Simulation summary

[r2SCAN+rVV10] InIrO₄(100) surface in P2/c, monoclinic: surface energy per unit area = 1.40 J/m2